* Ag$_2$ZnSiTe$_4$ (I$\bar{4}$2m, no. 121), Sb$_{Si}$ center, 1 in 5: DFT (LDA) theoretical gap between filled and empty levels 0.000 eV
* TaIr$_2$Ga (I4/mmm, no. 139): DFT-r2SCAN formation energy -0.66 eV/atom
* La$_2$Cu$_2$Ga (C2/m, no. 12), Ga$_{Cu}^{×}$ center, 35-atom cell, from the pure elements: DFT-PBEsol (remark: doubtful: it relaxed to a cell whose proportions differ from the given one's by over 8%) formation energy -0.62 eV
* (11$\bar{2}$0)-oriented Al$_4$NP$_3$ surface (R3m, no. 160), 3.7 Å film: optB88-vdW ionization energy 6.05 eV
* (110)-oriented WFe$_2$Al surface (P4/mmm, no. 123), 4.0 Å film: BLYP (remark: doubtful: it includes the strain energy of another functional's geometry) surface energy 1.76 J/m2
* (100)-oriented Rb$_2$N$_3$I surface (P4/mbm, no. 127), 15.5 Å film: DFT-HSE06 mean distance to the nearest neighbour 2.236 Å, distance between the film's outermost nuclei 13.89 Å, shortest distance between two atoms 1.160 Å
* Ba$_2$In$_3$Bi$_2$ (C2/m, no. 12): optB88-vdW (remark: doubtful: it includes the strain energy of another functional's geometry) formation energy -0.50 eV/atom
* Pd$_4$CdGa (P1, no. 1): DFT-HSE06 theoretical band gap 0.00 eV
* NaBH4 (P42/nmc), Al substituting for B, 1 in 8: DFT-HSE06 theoretical widest gap near the Fermi level 7.237 eV, theoretical gap between filled and empty levels 7.237 eV
* ordered LaAl$_{0.5}$Ga$_{0.5}$O$_3$ (P2$_1$/c, no. 14): MACE-MPA-0 (machine-learned potential) shear modulus (Hill average) 90.96 GPa, Young's modulus (Hill average) 232.0 GPa, highest zone-centre vibration of the computed cell 681.0 cm⁻¹, energy of mixing from LaGaO3 and LaAlO3 in the Pnma structure 5.022 meV/atom, Poisson's ratio (Hill average) 0.276, longitudinal speed of sound in a polycrystal 6.622 km/s
* MnFePdNi (P3m1, no. 156): MACE-MPA-0 (machine-learned potential) shear modulus (Hill average) 53.43 GPa, Young's modulus (Hill average) 138.8 GPa, elastic constant C11 169.0 GPa, elastic constant C12 87.55 GPa, elastic constant C13 61.49 GPa, elastic constant C33 296.8 GPa
* SrB$_2$C$_2$ (P4/mbm, no. 127): DFT-r2SCAN formation energy -0.41 eV/atom
* (010)-oriented Cu$_2$SiS$_3$ surface (Fdd2, no. 43), 11.0 Å film: r2SCAN+D3(BJ)-ATM ionization energy 5.36 eV
* Y$_4$CoCu$_3$ (Pmm2, no. 25), Ni$_{Co}$ center, 1 in 4: DFT-r2SCAN lattice constant a 3.755 Å, lattice constant b 4.389 Å, lattice constant c 10.20 Å, mean distance from the doped site to its 9 nearest neighbours 2.852 Å, change in volume per atom 0.176 %
* Ba$_6$Ni$_2$SiO$_7$ (P1, no. 1), middle pair: DFT-r2SCAN net spin moment of the cell 6 μB, largest spin moment on one atom 1.419 μB
* RhPt3Al4 (R3), Ir substituting for Pt, 1 in 12: rev-vdW-DF2 (remark: doubtful: it includes the strain energy of another functional's geometry) substitution energy 0.54 eV
* K$_2$NaCrH$_6$ (Fm$\bar{3}$m, no. 225): MACE-MPA-0+D3(BJ) (machine-learned potential) bulk modulus 25 GPa
* HfTiSi (Pnma): MACE-MPA-0 (machine-learned potential) (remark: without LO-TO splitting) highest zone-center phonon frequency 343 cm-1
* (110)-oriented Ba$_8$AuIn$_2$ surface (C2/m, no. 12), 11.2 Å film: DFT-r2SCAN density of states within about 0.2 eV of the Fermi level 1.095 states/eV per atom
* ordered Mg$_{0.125}$Cd$_{0.75}$Zn$_{0.125}$Se (I$\bar{4}$m2, no. 119), As$_{Se}$ center (next to 3 Cd and 1 Mg), 1 in 16: r2SCAN+rVV10 (remark: doubtful) theoretical widest gap near the Fermi level 0.837 eV
* Mo2Rh3Co3 (P-6m2), neutral Co-on-Mo antisite (site 2 of 2), 24-atom cell, from the pure elements: SOGGA (remark: doubtful: it includes the strain energy of another functional's geometry) formation energy 1.06 eV
* ordered Zr$_{0.75}$Ti$_{0.25}$Sb$_{0.5}$As$_{0.5}$ (P3m1, no. 156), Ti$_{Sb}^{×}$ center (next to 3 Ti and 3 Zr), 32-atom cell: optB88-vdW density of states within about 0.4 eV of the Fermi level 0.637 states/eV per atom
* (110)-oriented B$_4$CO$_4$ surface (I$\bar{4}$, no. 82), 8.1 Å film: HISS ionization energy 8.58 eV
* (001)-oriented CaNiSi$_2$ surface (Cmcm, no. 63), 3.9 Å film: DFT-HSE06 (remark: doubtful: it includes the strain energy of another functional's geometry) surface energy 1.29 J/m2